Q: What does PET-OMAD-S (machine-learned potential) give for tetragonal La₂TiN₂Te₂ (space group I4/mmm)?
A: The lowest optical phonon at the zone centre (negative if imaginary) is -49.40 cm⁻¹.

Q: What does SevenNet-0 (machine-learned potential) give for monoclinic TiWCoCu (space group Pm) (remark: doubtful: it relaxed to a cell whose proportions differ from the given one's by over 8%)?
A: The lowest optical phonon at the zone centre (negative if imaginary) is 69.28 cm⁻¹.

Q: What does BEEF-vdW give for TlRhS2 (space group R3m)?
A: The lowest optical phonon at the zone centre (negative if imaginary) is 38.86 cm⁻¹.

Q: What does HSE give for tetragonal TaRu₂Al₂Ge (space group I4/mmm)?
A: The lowest optical phonon at the zone centre (negative if imaginary) is 50.90 cm⁻¹.

Q: What does HSE give for tetragonal V₃In (space group P4/mmm)?
A: The lowest optical phonon at the zone centre (negative if imaginary) is 148.9 cm⁻¹.

Q: What does GGA-PBEsol give for tetragonal CsNa₂BiSe₄ (space group I4̄2m)?
A: The lowest optical phonon at the zone centre (negative if imaginary) is 25.88 cm⁻¹.

Task: estimate the MACE-MPA-0 (machine-learned potential) result for tetragonal RuCu₄Al₂ (space group I4mm).
Answer: lowest optical phonon at the zone centre (negative if imaginary) 61.58 cm⁻¹

Task: estimate the MACE-MPA-0 (machine-learned potential) result for tetragonal Ti₄Ag₃ (space group I4/mmm).
Answer: lowest optical phonon at the zone centre (negative if imaginary) 61.75 cm⁻¹

Q: What does PET-OMAD-S (machine-learned potential) give for tetragonal ordered GeS₀.₂₅Se₀.₇₅ (space group P4/mmm)?
A: The lowest optical phonon at the zone centre (negative if imaginary) is -110.9 cm⁻¹.

Q: What does GGA-PBEsol give for HfTiS4 (space group I-4)?
A: The lowest optical phonon at the zone centre (negative if imaginary) is 75.86 cm⁻¹, the mean electronic relative permittivity is 6.340, the long-wavelength refractive index (mean over directions) is 2.518 and the birefringence (extraordinary less ordinary index) is 0.137.

Q: What does MACE-MPA-0 (machine-learned potential) give for rhombohedral LuOH (space group R3̄m)?
A: The lowest optical phonon at the zone centre (negative if imaginary) is 97.76 cm⁻¹.

Q: What does GGA-PBEsol give for cubic Ba₂UZnO₆ (space group Fm3̄m) (+4.5% biaxial strain in the (001) plane, other dimensions held)?
A: The lowest optical phonon at the zone centre (negative if imaginary) is -76.61 cm⁻¹, the mean electronic relative permittivity is 4.806 and the long-wavelength refractive index (mean over directions) is 2.192.